Computed values

- Co2FeSi (Fm-3m), Pt substituting for Fe, 25% Pt: DFT (r2SCAN) density of states within about 0.4 eV of the Fermi energy 0.425 states/eV per atom, degree of spin polarisation around E_F -23.61 %, net magnetic moment of the simulation cell (spin only) 20.89 μ_B, maximum local spin moment 3.101 μ_B
- Sc3S2(11-20) surface (#166), 5.3 Å thick film: DFT (r2SCAN) mean nearest-neighbor separation 2.501 Å, film thickness t from the outermost nuclear positions 3.884 Å, smallest interatomic separation 2.462 Å
- Be3CdZn3S7 (#160): hybrid DFT (HSE06) computed maximum gap around the Fermi energy 2.982 eV, computed E_LUMO − E_HOMO 2.982 eV
- Ag2TlAlS4 (#82), indium on the aluminum site, 1 out of 4: DD-RSH-CAM (remark: doubtful) computed maximum gap around the Fermi energy 1.534 eV
- Ir2CoAl, (11-20) film, about 8 Å thick, with Zn for the outermost Al: DFT (r2SCAN) net spin moment 0.49 μ_B/atom
- ScBiO3 (#2), neutral antisite scandium on the bismuth sublattice, 30-atom supercell, referenced to the pure elements: hybrid DFT (HSE06) (remark: doubtful: it includes the strain energy of another functional's geometry) defect formation enthalpy ΔH_f -5.79 eV
- Ga3AlP3Sb (#156), nickel on the aluminum site (next to 3 P and 1 Sb), 1 out of 6: optPBE-vdW (remark: doubtful: the moment doesn't fit the electron count, so bands are partly filled on this k-mesh) net magnetic moment of the simulation cell (spin only) 1.491 μ_B, maximum local spin moment 0.730 μ_B
- Ti5VGa6(001) surface (#71), 17.5 Å thick film: BEEF-vdW (remark: doubtful: it includes the strain energy of another functional's geometry) surface energy per unit area 1.38 J/m2
- BaMn2PAs (#107): BEEF-vdW degree of spin polarisation around E_F -20.03 %, maximum local spin moment 1.984 μ_B
- HfPd12In3 (#123), silver on the palladium site (site 2 of 5), 1 out of 24: HISS density of states within about 0.4 eV of the Fermi energy 0.247 states/eV per atom
- Cr16Si2Al9 (#44), dopant pair: middle: DFT (PBEsol) density of states within about 0.4 eV of the Fermi energy 0.783 states/eV per atom, pair association energy (negative favors association) -0.176 eV
- Hf4Zr4C4N (#12): DFT-LDA (remark: doubtful: the average over energy may be far from the value at the Fermi level itself, and can even change the other way) density of states within about 0.4 eV of the Fermi energy 0.380 states/eV per atom
- Co7Cu3 (#38): optPBE-vdW density of states within about 0.4 eV of the Fermi energy 0.985 states/eV per atom, degree of spin polarisation around E_F -61.24 %, maximum local spin moment 1.594 μ_B
- CrGaSe3 (Cmc21), sheet, 2 layers: hybrid DFT (HSE06) valence band maximum below the vacuum level 6.12 eV
- SiSn(110) surface (#58), 9.8-Å-thick slab passivated with hydrogen: DFT (PBEsol) conduction band minimum below the vacuum level 3.75 eV
- Mo3Cr(110) surface (#123), 6.5 Å thick film: DFT-LDA work function 4.95 eV
- HgAsP, (11-20) slab, thickness: approx. 9 Å, indexing: ordered cell: HSE12s (remark: doubtful: this k-mesh is coarse for a metal) conduction band minimum below the vacuum level 4.49 eV
- K2NaBi(10-10) surface (#194), 4.9 Å thick film: PET-OMAD-S (machine-learned potential) surface energy per unit area 0.28 J/m2
- In5AsSb4(010) surface (#8), 4.6 Å thick film: hybrid DFT (HSE06) computed bandgap energy 1.68 eV
- Ca2YAgSe4 (P2/m), P substituting for Se (next to 2 Ag, 3 Ca and 1 Y), 1 in 16: DFT (r2SCAN) cell parameter a 7.161 Å, b-axis lattice constant 4.151 Å, c 7.157 Å, average nearest-neighbor distance at the 6-coordinate dopant site 2.765 Å, change in cell volume per atom -0.428 %
- In6AlP3As4 (#8), tin on the arsenic site (site 4 of 4), 1 out of 12: DFT (r2SCAN) substitutional energy 0.64 eV
- Ag2CuSbS4 (#121): optB86b-vdW density of states within about 0.4 eV of the Fermi energy 0.217 states/eV per atom
- Sr2Cu3O5(100) surface (#65), 3.9 Å thick film: DFT (r2SCAN) work function 4.27 eV
- Ti4Nb2Ni9 (#8): DFT (r2SCAN) mean bond length at the Ti site for 12-fold coordination 2.645 Å, mean bond length at the Nb site for 12-fold coordination 2.656 Å
- V3Ru(001) surface (#63), 6.3 Å thick film: vdW-DF3-opt1 work function 4.88 eV
- PtAgCu3 (#107): HISS density of states within about 0.4 eV of the Fermi energy 0.277 states/eV per atom
- LaRh2P2 (#154): DFT (r2SCAN) cell parameter a 6.729 Å, c 7.081 Å
- Na2TiNi2S4 (#12): DFT (r2SCAN) softest optical mode frequency at q = 0 (negative if unstable) 75.47 cm⁻¹
- Au12Ge (Im-3): PET-OMat-S (machine-learned potential) longitudinal acoustic velocity (polycrystalline average) 2.887 km s⁻¹, transverse wave speed c_T in a polycrystalline solid 0.942 km s⁻¹, elastic Debye temperature θ_D 121.1 K
- Pt3Cu4Sn (#2): DFT (PBEsol) density of states within about 0.4 eV of the Fermi energy 0.351 states/eV per atom
- SrIr2Si2, (100) film, about 8 Å thick (on the ordered crystal's own axes), with Ru for the outermost Ir: HISS density of states within about 0.2 eV of the Fermi energy 0.335 states/eV per atom
- ScCu3Ga2(10-10) surface (#194), 10.7 Å thick film: DFT-LDA density of states within about 0.2 eV of the Fermi energy 0.486 states/eV per atom